Relaxed structures from a DFT study of these cases:
- a regular As-As bond with added 2 F near the interface of Al2O3 on As-terminated In0.5Ga0.5As(001)
- a regular As-As bond near the interface of Al2O3 on As-terminated In0.5Ga0.5As(001)

They can include metastable forms and reference structures, such as a clean host or a free molecule. Learned potentials proposed many of the starting structures, and made any amorphous part.

A periodic cell (Al58As56F2Ga24H4In24O81, charge +2), relaxed in r2SCAN:
249
Lattice="11.849 0 0 0 11.7451 0 -0.5169 -0.4714 31.2563" pbc="T T T"
As 0.916 0.704 0.235
As 4.149 4.705 0.222
As 7.971 2.076 0.26
As 8.121 7.726 0.264
As 10.646 4.808 0.402
H 5.257 5.726 0.434
As 0.665 6.477 0.505
As 3.473 9.331 0.648
As 9.608 9.683 0.643
In 5.803 8.707 1.542
In 11.806 2.733 1.558
Ga 2.651 11.445 1.601
Ga 8.534 -0.015 1.742
In 5.729 2.916 1.678
Ga 2.622 5.698 1.907
Ga 9.008 5.911 1.855
In 11.696 8.587 1.879
As 4.112 1.278 2.999
As 10.093 1.361 3.11
As 7.393 4.388 3.108
As 4.195 7.174 3.176
As 7.263 10.145 3.206
As 1.424 4.085 3.292
As 1.4 10.104 3.299
As 10.142 7.256 3.505
Ga 8.694 2.8 4.558
In 5.658 11.635 4.615
In 11.592 11.586 4.65
Ga 2.858 2.689 4.652
In 5.721 5.69 4.67
Ga 2.813 8.612 4.656
Ga 8.654 8.711 4.744
In 11.723 5.612 4.752
As 1.438 1.252 6.109
As 7.33 1.322 6.06
As 4.182 4.166 6.14
As 10.032 4.194 6.142
As 1.466 7.146 6.145
As 4.129 10.127 6.127
As 7.306 7.177 6.154
As 10.044 10.134 6.177
In 11.691 2.739 7.55
In 5.775 2.734 7.607
Ga 2.809 5.657 7.554
Ga 8.687 5.695 7.585
In 11.668 8.609 7.566
In 5.724 8.664 7.587
Ga 2.768 11.553 7.606
Ga 8.674 11.606 7.551
As 10.077 1.272 9.006
As 1.433 4.221 9.028
As 4.158 7.125 9.018
As 7.333 10.135 9.043
As 4.157 1.283 9.084
As 7.347 4.216 9.091
As 10.069 7.147 9.067
As 1.399 10.075 9.065
Ga 2.776 8.558 10.444
Ga 8.741 2.705 10.466
Ga 2.795 2.787 10.499
In 11.653 5.629 10.5
In 5.718 5.686 10.521
Ga 8.68 8.643 10.473
In 5.774 11.581 10.547
In 11.659 11.581 10.496
As 1.396 1.353 11.944
As 4.134 10.037 11.883
As 7.408 1.303 12.031
As 10.117 4.073 11.975
As 1.438 7.08 11.951
As 7.338 7.156 11.967
As 10.028 10.133 11.96
As 4.148 4.227 12.053
Ga 2.808 -0.161 13.232
Ga 8.703 5.562 13.273
In -0.144 8.658 13.258
In 5.707 8.625 13.395
Ga 8.794 -0.127 13.518
In 5.856 2.824 13.477
Ga 2.735 5.654 13.513
In -0.148 2.704 13.582
As 10.164 7 14.603
As 4.271 1.158 14.697
As 1.376 10.205 14.653
As 4.072 7.232 14.946
As 7.323 10.112 14.885
As 7.391 4.352 15.032
As 1.421 4.177 15.121
As 10.134 1.271 15.18
As 8.203 7.933 15.734
Ga 2.792 8.955 16.169
Ga 2.966 2.499 16.257
In 5.441 5.585 16.4
Ga 8.715 2.872 16.544
In 11.536 5.689 16.496
In -0.04 11.404 16.488
In 5.609 11.491 16.483
As 0.999 7.806 17.479
Ga 9.517 8.625 17.587
As 2.119 0.596 17.738
As 4.598 3.52 17.746
H 8.421 0.291 17.813
As 7.312 1.325 17.854
As 3.682 10.41 17.933
As 9.936 4.477 18.219
F 5.337 7.799 18.253
As 11.457 9.602 18.479
F 7.857 8.387 18.563
H 1.647 7.378 18.78
Al 3.008 4.034 19.406
Al 6.388 8.054 19.573
O 1.383 4.7 19.727
O 9.584 11.43 19.738
Al -0.171 3.742 19.844
O 0.008 1.932 19.881
O 6.918 6.271 19.861
Al 8.684 5.88 19.977
Al 1.611 1.074 20.089
O 6.723 9.737 20.141
O 9.536 7.355 20.226
O 4.546 0.431 20.342
Al 7.453 1.772 20.334
O 2.758 2.508 20.423
Al 10.396 1.014 20.474
O 9.155 2.322 20.508
O 3.815 5.236 20.509
Al 8.276 10.618 20.532
O 6.056 2.841 20.712
Al 4.452 2.039 20.793
Al 5.626 10.961 20.837
Al 5.445 5.922 20.875
Al 2.099 5.888 21.034
O 5.242 7.67 21.031
O 7.179 0.184 21.096
O 1.243 -0.084 21.309
O 2.577 7.554 21.423
O 8.674 4.976 21.547
O 11.14 3.888 21.556
O 0.36 6.432 21.645
Al 10.014 8.194 21.643
O 9.133 9.791 21.84
O -0.228 8.969 21.914
Al 9.33 3.366 21.98
Al 4.008 8.44 22.078
O 4.685 10.138 22.115
O 10.555 0.735 22.241
O 6.204 5.22 22.353
Al 1.092 7.877 22.445
Al 0.735 10.45 22.415
O 4.329 2.749 22.483
Al 6.134 3.417 22.456
O 1.973 4.807 22.492
O 7.758 2.586 22.582
Al 0.161 5.009 22.629
Al 7.909 5.931 22.9
Al 2.709 3.321 22.955
O 9.269 7.177 22.959
O 2.036 9.421 23.045
Al 9.744 10.774 23.206
Al 11.403 1.847 23.348
O 1.231 2.474 23.368
O 10.085 3.019 23.641
O 5.881 0.814 23.727
Al 4.782 11.035 23.675
O 4.09 7.755 23.755
O 11.434 10.754 23.826
O 8.498 0.03 23.964
Al 7.496 1.487 23.963
O 1.218 7.363 24.147
O 3.539 0.568 24.19
O 7.085 7.086 24.223
O 6.079 3.231 24.282
O 11.445 5.182 24.323
O 8.3 4.87 24.356
O 6.151 10.087 24.419
Al 4.652 1.985 24.489
O 9.07 9.457 24.511
Al 8.811 7.731 24.604
Al 2.599 8.6 24.63
O 3.236 3.35 24.698
Al 5.398 7.226 24.805
Al 9.945 4.311 24.89
O 3.782 10.005 24.915
O -0.068 1.407 25.04
Al 7.752 10.49 24.989
Al 6.681 4.664 25.128
Al 1.479 2.387 25.291
O 5.123 5.525 25.311
Al -0.144 -0.294 25.423
Al 0.798 6.116 25.352
Al 3.025 -0.271 25.739
O 7.9 1.678 25.768
Al 3.62 4.668 25.883
O 9.582 6.989 25.942
O 1.359 10.749 25.949
O 2.458 5.919 25.965
Al 5.355 9.888 26.046
O 2.451 1.324 26.343
O 4.957 2.006 26.29
O 0.958 3.695 26.292
O 5.356 8.126 26.338
O 9.854 3.467 26.434
O 2.256 8.455 26.377
O 10.293 0.024 26.489
Al 9.534 1.672 26.586
O 7.156 10.286 26.626
Al 6.583 2.332 26.778
O 6.839 4.097 26.759
O 0.285 6.729 26.937
O 4.444 11.155 26.922
Al 10.565 7.572 27.26
O 11.149 9.265 27.28
Al 1.139 9.566 27.377
O 3.515 3.875 27.498
Al 2.137 6.988 27.521
Al 3.509 2.057 27.59
Al 1.109 3.673 28.027
Al 10.631 10.835 28.015
Al 5.217 7.631 28.067
Al 9.7 3.713 28.297
O 3.846 6.535 28.263
Al 7.715 10.021 28.295
O 9.391 1.934 28.356
O 6.917 2.017 28.44
Al 6.77 4.856 28.357
O 6.602 6.591 28.432
O 8.432 8.463 28.366
O 0.475 11.15 28.38
O 1.864 2.152 28.67
O 11.351 4.119 28.702
O 1.685 5.322 28.725
O 1.761 8.452 28.703
Al 4.766 11.231 28.691
O 8.476 4.916 28.764
O 4.709 9.169 28.801
O 9.068 11.117 28.765
O 4.47 1.351 28.94
O 10.338 6.769 28.851
Al 3.635 4.909 29.018
O 6.563 11.169 29.047
Al 8.448 6.861 29.108
Al 8.019 0.808 29.227
O 5.447 4.106 29.235
O 2.982 11.047 29.209
Al 1.557 0.468 29.377
Al -0.088 5.753 29.354
Al 3.063 9.281 29.605
Al 5.696 2.367 29.722
H 9.522 9.408 30.472

A periodic cell (Al58As56F2Ga24H4In24O81, charge +2), relaxed in r2SCAN:
249
Lattice="11.849 0 0 0 11.7451 0 -0.5169 -0.4714 31.2563" pbc="T T T"
As 0.933 0.695 0.243
As 4.147 4.69 0.211
As 7.973 2.067 0.254
As 8.132 7.715 0.264
As 10.645 4.779 0.398
H 5.256 5.708 0.429
As 0.659 6.454 0.495
As 3.491 9.319 0.639
As 9.62 9.67 0.647
In 11.812 2.716 1.572
In 5.815 8.69 1.554
Ga 2.663 11.425 1.609
In 5.736 2.896 1.683
Ga 8.543 11.712 1.751
Ga 2.625 5.678 1.904
Ga 9.018 5.887 1.857
In 11.705 8.561 1.886
As 4.126 1.253 3.013
As 10.104 1.337 3.124
As 7.403 4.365 3.118
As 4.205 7.149 3.18
As 7.282 10.118 3.223
As 1.437 4.064 3.304
As 1.414 10.077 3.306
As 10.153 7.227 3.514
Ga 8.705 2.773 4.574
In 5.676 11.608 4.634
Ga 2.872 2.663 4.668
In 5.732 5.665 4.683
Ga 2.829 8.585 4.669
In 11.607 11.556 4.665
In 11.736 5.589 4.772
Ga 8.673 8.678 4.77
As 1.458 1.216 6.129
As 7.352 1.289 6.082
As 4.149 10.092 6.146
As 4.205 4.132 6.161
As 10.052 4.158 6.162
As 1.489 7.115 6.165
As 7.325 7.136 6.178
As 10.073 10.098 6.202
In 5.798 2.698 7.635
In 11.71 2.7 7.574
Ga 2.832 5.624 7.578
Ga 8.71 5.651 7.616
In 5.743 8.625 7.612
In 11.703 8.577 7.604
Ga 2.79 11.514 7.633
Ga 8.699 11.569 7.576
As 10.107 1.226 9.04
As 1.458 4.179 9.049
As 4.187 1.236 9.114
As 7.379 4.162 9.132
As 4.183 7.085 9.052
As 10.099 7.107 9.092
As 1.442 10.032 9.117
As 7.361 10.091 9.064
Ga 8.773 2.645 10.52
Ga 2.819 2.742 10.521
In -0.166 5.588 10.527
Ga 2.825 8.515 10.511
Ga 8.71 8.601 10.502
In -0.166 11.53 10.539
In 5.749 5.644 10.552
In 5.801 11.523 10.579
As 1.434 1.301 11.976
As 10.149 4.038 12.011
As 1.46 7.033 11.997
As 7.373 7.114 11.992
As 4.216 9.969 11.966
As 10.055 10.075 12.008
As 7.45 1.205 12.083
As 4.176 4.177 12.073
Ga 8.741 5.542 13.306
In -0.128 8.599 13.321
Ga 2.85 11.529 13.265
In 5.878 2.746 13.474
Ga 2.775 5.608 13.542
In 5.824 8.578 13.51
In -0.114 2.657 13.608
Ga 8.813 11.508 13.616
As 4.32 1.089 14.731
As 10.193 6.938 14.691
As 1.407 10.16 14.685
As 7.408 4.29 15.005
As 4.111 7.189 14.978
As 1.478 4.111 15.146
As 7.46 9.941 15.109
As 10.165 1.226 15.208
As 8.376 7.76 16.071
Ga 2.836 8.921 16.202
Ga 3.014 2.439 16.282
In 5.509 5.54 16.394
Ga 8.724 2.836 16.523
In -0.226 5.651 16.51
In -0.031 11.343 16.515
In 5.65 11.401 16.514
As 1.069 7.775 17.536
H 8.425 0.301 17.837
As 2.13 0.574 17.756
As 7.306 1.323 17.841
As 4.607 3.511 17.782
As 3.694 10.392 17.975
Ga 9.677 8.272 18.142
As 9.929 4.477 18.202
F 5.349 7.868 18.252
As -0.252 9.61 18.543
F 7.832 8.65 18.657
H 1.779 7.317 18.795
Al 2.976 4.074 19.381
Al 6.344 8.145 19.6
O 9.551 -0.288 19.727
O 1.349 4.734 19.711
Al -0.189 3.753 19.839
O -0.006 1.946 19.872
Al 8.655 5.858 19.933
O 6.922 6.363 19.869
Al 1.61 1.098 20.093
O 9.562 7.386 20.058
O 6.64 9.799 20.226
O 4.5 0.501 20.34
Al 7.439 1.812 20.291
O 2.72 2.563 20.421
Al 10.375 1.034 20.456
O 9.14 2.35 20.5
O 3.788 5.282 20.479
Al 8.218 10.669 20.509
Al 4.439 2.124 20.737
O 6.063 2.894 20.692
Al 5.415 5.97 20.856
Al 5.569 11.042 20.869
Al 2.067 5.924 21.009
O 5.195 7.709 21.03
O 7.148 0.25 21.092
O 1.243 -0.036 21.337
O 2.538 7.584 21.416
O 11.124 3.906 21.548
O 8.669 5.009 21.514
O 0.312 6.459 21.636
Al 10.009 8.228 21.568
O 9.113 9.806 21.78
O -0.249 8.993 21.892
Al 9.315 3.388 21.971
Al 3.959 8.487 22.075
O 4.619 10.192 22.12
O 10.536 0.749 22.224
O 6.187 5.252 22.32
O 4.318 2.802 22.447
Al 6.115 3.446 22.441
Al 1.061 7.896 22.443
Al 0.722 10.475 22.405
O 1.957 4.85 22.472
O 7.745 2.635 22.588
Al 0.147 5.026 22.621
Al 2.696 3.357 22.924
Al 7.872 5.954 22.865
O 9.229 7.213 22.858
O 2.014 9.437 23.038
Al 9.727 10.798 23.16
Al 11.396 1.866 23.324
O 1.213 2.524 23.347
O 10.074 3.034 23.629
O 5.857 0.845 23.714
O 4.067 7.783 23.746
Al 4.749 11.069 23.677
O 11.411 10.764 23.807
O 8.478 0.048 23.93
Al 7.479 1.507 23.943
O 1.192 7.384 24.143
O 3.516 0.603 24.19
O 7.074 7.122 24.181
O 6.052 3.265 24.267
O 8.286 4.906 24.33
O 11.425 5.203 24.311
O 6.126 10.115 24.402
Al 4.634 2.017 24.482
Al 8.806 7.754 24.54
O 9.05 9.478 24.452
Al 2.579 8.621 24.627
O 3.223 3.377 24.677
Al 5.388 7.255 24.782
Al 9.928 4.328 24.874
O 3.758 10.031 24.911
O -0.061 1.416 25.007
Al 7.735 10.506 24.956
Al 6.67 4.684 25.117
Al 1.471 2.411 25.27
O 5.117 5.556 25.298
Al 0.779 6.132 25.346
Al -0.159 -0.279 25.4
Al 3.006 -0.245 25.737
O 7.881 1.694 25.751
Al 3.61 4.693 25.869
O 9.587 7.03 25.883
O 1.342 10.769 25.94
O 2.443 5.939 25.952
Al 5.343 9.91 26.034
O 2.436 1.351 26.338
O 4.944 2.033 26.281
O 0.943 3.714 26.276
O 5.349 8.148 26.321
O 9.834 3.486 26.418
O 2.242 8.474 26.373
O 10.284 0.049 26.471
Al 9.514 1.691 26.572
O 7.154 10.3 26.599
O 6.832 4.115 26.747
Al 6.571 2.349 26.771
O 0.268 6.748 26.929
O 4.436 11.18 26.91
Al 10.543 7.596 27.236
O 11.136 9.288 27.265
Al 1.126 9.585 27.373
O 3.502 3.896 27.483
Al 2.123 7.006 27.513
Al 3.497 2.079 27.584
Al 1.098 3.689 28.013
Al 5.207 7.648 28.05
Al 10.624 10.86 27.999
O 3.836 6.552 28.25
O 9.378 1.949 28.341
Al 9.689 3.726 28.289
Al 6.76 4.874 28.346
O 8.43 8.472 28.34
Al 7.712 10.032 28.269
O 6.905 2.033 28.433
O 6.592 6.609 28.42
O 0.466 11.17 28.374
O 1.854 2.171 28.666
O 11.34 4.136 28.685
O 1.675 5.34 28.71
O 1.749 8.47 28.697
O 9.06 11.129 28.749
Al 4.757 11.247 28.679
O 8.466 4.931 28.754
O 10.325 6.784 28.829
O 4.7 9.186 28.782
O 4.461 1.367 28.931
Al 3.625 4.926 29.007
O 6.556 11.179 29.022
Al 8.44 6.877 29.101
Al 8.005 0.816 29.216
O 5.438 4.122 29.221
O 2.975 11.06 29.201
Al -0.099 5.771 29.335
Al 1.552 0.483 29.375
Al 3.058 9.293 29.597
Al 5.685 2.384 29.719
H 9.534 9.402 30.476

A periodic cell (Al58As56F2Ga24H4In24O81, charge +1, net moment 1 μB), relaxed in r2SCAN:
249
Lattice="11.849 0 0 0 11.7451 0 -0.5169 -0.4714 31.2563" pbc="T T T"
As 0.929 0.741 0.237
As 7.948 2.088 0.224
As 4.159 4.734 0.219
As 8.126 7.75 0.27
As 10.678 4.877 0.418
H 5.268 5.761 0.39
As 0.702 6.538 0.508
As 3.482 9.372 0.645
As 9.611 9.714 0.641
In -0.025 2.781 1.559
In 5.811 8.744 1.554
Ga 2.667 11.492 1.606
Ga 8.537 0.028 1.74
In 5.747 2.967 1.684
Ga 2.65 5.746 1.915
Ga 9.027 5.968 1.876
In 11.711 8.643 1.889
As 4.128 1.332 3.013
As 10.102 1.413 3.11
As 7.413 4.44 3.123
As 4.212 7.222 3.196
As 7.269 10.198 3.212
As 1.442 4.136 3.3
As 1.416 10.161 3.314
As 10.163 7.316 3.527
In 5.679 -0.048 4.638
Ga 8.716 2.856 4.58
Ga 2.876 2.75 4.675
In 5.746 5.749 4.7
Ga 2.83 8.669 4.68
In 11.608 11.65 4.669
In 11.748 5.665 4.774
Ga 8.671 8.784 4.765
As 1.449 1.322 6.134
As 7.345 1.391 6.088
As 4.149 10.19 6.148
As 4.196 4.231 6.169
As 10.054 4.253 6.168
As 1.483 7.206 6.171
As 7.324 7.255 6.178
As 10.05 10.215 6.206
Ga 8.69 -0.05 7.607
In 5.796 2.809 7.648
In 11.707 2.802 7.602
Ga 2.829 5.728 7.599
Ga 8.714 5.776 7.61
In 5.747 8.744 7.631
In 11.67 8.67 7.588
Ga 2.787 11.621 7.63
As 4.177 1.349 9.114
As 10.078 1.37 9.081
As 1.44 4.3 9.074
As 7.368 4.32 9.111
As 4.181 7.204 9.059
As 10.086 7.218 9.112
As 1.4 10.145 9.068
As 7.352 10.218 9.099
In 11.658 -0.124 10.531
Ga 2.82 2.861 10.532
Ga 8.76 2.864 10.543
Ga 2.764 8.635 10.465
Ga 8.708 8.729 10.539
In 5.798 -0.07 10.616
In 11.664 5.705 10.578
In 5.769 5.792 10.579
As 1.384 1.426 11.94
As 4.119 10.11 11.889
As 1.46 7.16 12.002
As 10.086 10.157 12.042
As 7.433 1.447 12.068
As 10.088 4.247 12.115
As 4.195 4.308 12.066
As 7.382 7.253 12.059
Ga 2.776 -0.097 13.24
In -0.154 8.619 13.419
In 5.658 8.67 13.42
Ga 8.863 0.005 13.505
Ga 2.781 5.712 13.543
Ga 8.718 5.763 13.533
In -0.143 2.772 13.601
In 5.888 2.96 13.571
As 4.162 1.337 14.661
As 1.383 10.26 14.684
As 7.093 10.496 14.674
As 10.248 7.056 14.946
As 4.102 7.251 15.02
As 1.471 4.199 15.107
As 10.188 1.307 15.214
As 7.392 4.48 15.189
Ga 2.799 8.992 16.18
Ga 2.911 2.57 16.292
In 5.507 -0.013 16.413
As 7.182 9.024 16.512
Ga 8.781 2.915 16.566
In -0.159 5.609 16.582
In -0.088 11.323 16.571
In 5.519 5.787 16.679
Ga 9.424 8.337 16.85
As 1.07 7.776 17.525
H 8.371 0.268 17.739
As 2.097 0.577 17.761
As 7.326 1.365 17.806
As 4.6 3.539 17.752
As 3.751 10.461 17.898
F 8.513 6.825 18.1
As 10.095 4.346 18.254
As 11.149 9.309 18.259
F 5.669 7.666 18.449
H 1.72 7.529 18.872
Al 3.025 3.929 19.441
O 1.414 4.611 19.744
Al 8.586 5.856 19.717
O 9.612 11.394 19.69
O 6.796 5.887 19.776
O 0.042 1.836 19.93
Al -0.114 3.631 19.864
Al 6.707 7.806 19.853
O 6.827 9.604 20
Al 1.631 0.971 20.12
Al 7.457 1.712 20.271
O 4.498 0.321 20.386
Al 8.295 10.579 20.434
Al 10.406 0.951 20.464
O 9.16 2.252 20.493
O 2.761 2.428 20.515
O 8.613 7.547 20.474
O 3.804 5.135 20.563
O 6.048 2.745 20.713
Al 5.624 10.812 20.686
Al 4.463 1.93 20.831
Al 5.449 5.728 20.887
O 7.138 0.098 20.958
Al 2.109 5.819 21.03
O 5.414 7.487 21.165
O 1.201 -0.199 21.303
O 8.746 4.97 21.442
O 2.603 7.493 21.417
O 11.174 3.793 21.568
O 0.363 6.358 21.573
Al 9.774 8.228 21.675
Al 9.332 3.343 21.928
O -0.358 8.863 21.878
O 9.056 9.853 21.859
O 4.731 10.003 22.04
Al 4.094 8.295 22.052
O 10.536 0.659 22.242
O 6.247 5.1 22.38
Al 1.039 7.814 22.399
Al 0.628 10.359 22.394
O 4.355 2.677 22.511
Al 6.161 3.314 22.455
O 1.966 4.757 22.503
O 7.78 2.52 22.561
Al 0.159 4.965 22.609
Al 7.954 5.864 22.813
Al 2.706 3.25 22.899
O 9.29 7.118 22.997
O 1.915 9.353 23.043
Al 9.713 10.809 23.196
Al 11.398 1.812 23.307
O 1.237 2.398 23.333
O 10.071 2.957 23.612
Al 4.778 10.965 23.596
O 5.884 0.753 23.698
O 4.067 7.69 23.746
O 11.382 10.684 23.832
O 8.471 0.001 23.999
Al 7.482 1.468 23.975
O 3.538 0.506 24.137
O 1.202 7.256 24.096
O 7.069 6.985 24.238
O 6.124 3.147 24.292
O 8.324 4.816 24.295
O 11.43 5.121 24.298
O 6.121 10.017 24.383
Al 4.644 1.927 24.451
O 9.021 9.392 24.502
Al 8.779 7.663 24.625
Al 2.554 8.535 24.579
O 3.218 3.296 24.665
Al 5.376 7.163 24.793
Al 9.94 4.243 24.852
O 3.746 9.948 24.856
O -0.081 1.369 25.005
Al 7.714 10.43 24.966
Al 6.69 4.662 25.056
Al 1.471 2.351 25.248
O 5.096 5.459 25.264
Al 0.793 6.034 25.329
Al -0.163 -0.326 25.402
Al 3.005 -0.32 25.682
O 7.894 1.653 25.774
Al 3.603 4.612 25.846
O 1.337 10.724 25.941
O 2.456 5.876 25.951
O 9.541 6.936 25.974
Al 5.312 9.834 26.002
O 2.442 1.282 26.294
O 4.94 1.97 26.262
O 0.948 3.667 26.252
O 5.323 8.075 26.319
O 2.212 8.414 26.332
O 9.852 3.428 26.412
O 10.29 -0.005 26.482
Al 9.522 1.636 26.577
O 7.107 10.238 26.603
Al 6.565 2.341 26.733
O 6.837 4.106 26.711
O 0.277 6.675 26.906
O 4.408 11.103 26.88
Al 10.573 7.519 27.246
O 11.133 9.22 27.268
Al 1.122 9.533 27.353
Al 3.489 2.018 27.546
O 3.492 3.836 27.471
Al 2.123 6.956 27.487
Al 1.091 3.644 27.993
Al 10.607 10.791 27.998
Al 5.2 7.601 28.054
O 3.827 6.506 28.246
O 9.373 1.914 28.345
Al 9.683 3.691 28.263
Al 6.758 4.835 28.323
Al 7.679 10.003 28.271
O 6.897 2.016 28.399
O 6.586 6.568 28.431
O 8.397 8.452 28.386
O 0.446 11.105 28.383
O 1.838 2.112 28.623
Al 4.742 11.207 28.649
O 11.334 4.085 28.684
O 1.669 5.277 28.715
O 1.761 8.424 28.673
O 9.038 11.1 28.732
O 8.462 4.89 28.751
O 10.331 6.742 28.847
O 4.695 9.143 28.781
O 4.449 1.325 28.904
Al 3.615 4.878 28.989
O 6.535 11.165 29.015
Al 8.434 6.843 29.102
Al 7.994 0.801 29.19
O 5.425 4.084 29.195
O 2.961 11.023 29.175
Al 1.536 0.441 29.351
Al -0.11 5.708 29.371
Al 3.05 9.262 29.585
Al 5.676 2.345 29.681
H 9.522 9.435 30.469
